According to Stillinger-Weber (force field), Hg2ZnTe3 in Imm2 has a mean atomic volume of 31.8 Å³/atom.